amorphous HfO2 surface with an OH density of 6.7 nm⁻², reaction HfCl4 → HfCl3* + Cl* at a full inhibitor layer of 1,2,4-triazole (bound by triazole + OH* → C2H2N3* + H2O; 4.2 per nm²), less one molecule per cell,, surface cell area 1.19 nm²; HSE06-D3(BJ)//r2SCAN+rVV10 (remark: not checked against measurements; an unconfirmed saddle; one patch of a glass that a learned potential made); transition-state energy (relative to the separated reactants) -0.54 eV; activation barrier (from the adsorbed state) 1.00 eV; shift of the transition-state energy by the inhibitor (inhibited less uninhibited surface, each at its best site) 1.83 eV
amorphous SiO2 surface with an OH density of 4.1 nm⁻², reaction O-H* + Mo(MeCp)(CO)2(NO) → O-Mo(CO)2(NO)* + MeCpH (Mo(MeCp)(CO)2(NO) = dicarbonyl(methylcyclopentadienyl)(nitrosyl)molybdenum) at a full inhibitor layer of (dimethylamino)trimethylsilane (bound by SiMe3(NMe2) + H* → SiC3H9* + C2H7N; 2.8 per nm²), less one molecule per cell,, surface cell area 1.45 nm²; optB88-vdW//r2SCAN+rVV10 (remark: not checked against measurements; from a constrained structure, not a true saddle; one patch of a glass that a learned potential made; the slab has a lower form); transition-state energy (relative to the separated reactants) 0.24 eV; activation barrier (from the adsorbed state) 1.19 eV; shift of the transition-state energy by the inhibitor (inhibited less uninhibited surface, each at its best site) -0.19 eV
bare Cu(111) surface, reaction HfCl4 → HfCl3* + Cl* at a full inhibitor layer of butyltrihydroxysilane (bound by Si(nBu)(OH)3 → SiC4H11O3* + ½ H2; 5.4 per nm²), surface cell area 1.48 nm²; optB88-vdW//r2SCAN+rVV10 (remark: not checked against measurements; from a constrained structure, not a true saddle; includes a rearrangement of the surface; the reference layer relaxed to a lower form; the top may be a constrained point on the way into the layer); transition-state energy (relative to the separated reactants) 1.46 eV; shift of the transition-state energy by the inhibitor (inhibited less uninhibited surface, each at its best site) 2.17 eV
bare W(110), reaction [C6H6N]* + HfCl4 → Cl* + [C6H6N]HfCl3* at a full inhibitor layer of aniline (bound by aniline → C6H6N* + ½ H2; 2.7 per nm²), 1.48 nm² cell; rev-vdW-DF2//r2SCAN+rVV10 (remark: not checked against measurements; from a constrained structure, not a true saddle); transition-state energy (relative to the separated reactants) -0.52 eV
bare Ru(0001) surface, reaction Ru(EtCp)2 → C14H17Ru* + H* (by C-H scission; Ru(EtCp)2 = bis(ethylcyclopentadienyl)ruthenium) at a full inhibitor layer of butylsilane (bound by SiH3(nBu) → SiC4H10* + H2; 6.3 per nm²), less one molecule per cell,, surface cell area 1.57 nm²; optB88-vdW//r2SCAN+rVV10 (remark: not checked against measurements; from a constrained structure, not a true saddle; the reference layer relaxed to a lower form); transition-state energy (relative to the separated reactants) 4.10 eV; activation barrier (from the adsorbed state) 4.97 eV; shift of the transition-state energy by the inhibitor (inhibited less uninhibited surface, each at its best site) 5.78 eV
bare TiN(100), reaction [C6H6N]* + GaMe3 → Me* + [C6H6N]GaMe2 (GaMe3 = trimethylgallium) at a full inhibitor layer of aniline (bound by aniline → C6H6N* + ½ H2; 4.5 per nm²), less one molecule per cell,, 1.78 nm² cell; r2SCAN+rVV10 (remark: not checked against measurements); transition-state energy (relative to the separated reactants) 0.10 eV; activation barrier (from the adsorbed state) 0.92 eV; reaction energy (from the separated reactants to the adsorbed products) 0.07 eV; reaction energy (from the separated reactants to the separated products) 1.42 eV
bare Mo(110), reaction HfCp2Me2 → C12H15Hf* + H* (by C-H scission; HfCp2Me2 = bis(cyclopentadienyl)dimethylhafnium), 1.12 nm² cell; rev-vdW-DF2//r2SCAN+rVV10 (remark: r2SCAN+rVV10 missed its lab check on barriers; a lower path may exist; other bonds change too; the saddle may be that of another motion); transition-state energy (relative to the separated reactants) -0.87 eV
a-MoO3 with 4.1 OH/nm² (Mo native oxide model), reaction O-H* + Ru(EtCp)(dmpd) → O-Ru(dmpd)* + EtCpH (Ru(EtCp)(dmpd) = (2,4-dimethylpentadienyl)(ethylcyclopentadienyl)ruthenium), surface cell area 1.46 nm²; optB88-vdW//r2SCAN+rVV10 (remark: r2SCAN+rVV10 missed its lab check on barriers; a spin crossing wasn't calculated; an approximate top, which may be no true saddle; its electronic state is in doubt; one patch of a glass that a learned potential made; the path was followed in a higher electronic state); transition-state energy (relative to the separated reactants) -0.40 eV